First-principles data

crystal; space group; system; method; result
Pd3Pt4Zr2; C2/m; -; r2SCAN; "4d-projected local density of states at the Fermi level per eV per zirconium atom 0.68; 4d-projected local density of states at the Fermi level per eV per palladium atom 0.29; 5d-projected local density of states at the Fermi level per eV per platinum atom 0.36"
MoPd4Pt4; I4/mmm; -; r2SCAN; "free-carrier plasma energy without interband screening 4.74 eV; minimum principal-axis bare plasma energy ħω_p,min 4.50 eV; plasmonic figure of merit −ε′/ε″ at 633 nm 0.43; solar absorptance of an opaque sample 27 %; luminous transmittance T_lum for a 10 nm thin film 10 %; width of the photon-energy range with hyperbolic dispersion 0.00 eV"
GaNi12Sb3; P4/mmm; -; r2SCAN; calculated band gap Eg 0.00 eV
PtSc5; C2/m; -; r2SCAN; "intraband plasma frequency 2.76 eV; √⟨v_F²⟩ 2.86 ×10⁵ m/s; ρλ 20.4 ×10⁻¹⁶ Ω m²; minimum plasma energy ħω_p 2.12 eV; max. plasma freq. 3.42 eV; ρλ product along the best axis 14.3 ×10⁻¹⁶ Ω m²"
CrSb2Zr5; I4/mcm; antimony-121 Mössbauer spectra; r2SCAN; "δIS (Sb, rel. to InSb) 2.08 mm/s; signed quadrupole coupling constant (QCC) of Sb 5.55 mm/s; electric field gradient Vzz at Sb -12.7 ×10²¹ V/m²; EFG asymmetry parameter η at the Sb site 0.97"
Mg2Rh3Ti; P4/mmm; -; r2SCAN; "real relative permittivity (n² − k²) at 633 nm -1.8; imaginary dielectric function ε2(633 nm) 16"
La2Pd3Al9; Cmcm; -; r2SCAN; "absorptive part of the interband relative permittivity at 3 eV 20; absorptive part of the interband relative permittivity at 5 eV 8.5"
MgRuSi2; Cmcm; -; r2SCAN; "4d-projected local density of states at the Fermi level per eV per ruthenium atom 0.35; 3p-projected local density of states at the Fermi level per eV per silicon atom 0.087"
C10H9BrCuNS; P-1; -; r²SCAN+rVV10; formation energy per atom 0.01 eV atom⁻¹
CuScZn2; Fm-3m; -; r2SCAN; "spectral reflectance R(λ) at 450 nm 37 %; spectral reflectance R(λ) at 550 nm 45 %; spectral reflectance R(λ) at 633 nm 58 %; spectral reflectance R(λ) at 650 nm 58 %"
Ta4Fe7Si6; Im-3m; -; r2SCAN; calculated band gap Eg 0.00 eV
C7H7NO4S; P21/c; -; r²SCAN+rVV10; "me* (DOS) 6.6 mₑ; effective density of states in the conduction band at 300 K 4.2e+20 cm^-3; spacing of the two lowest CBs 0.00 eV; mh 24 mₑ; valence-band density-of-states effective mass 11 mₑ; valence band effective density of states Nv at 300 K 8.7e+20 cm^-3"